| Formula | Space group | Theory | Remark | Formation energy per atom [eV/atom] |
|---|---|---|---|---|
| ordered Sn0.75Si0.25O2 | #21 | HSE06 | doubtful: it includes the strain energy of another functional's geometry | -1.8 |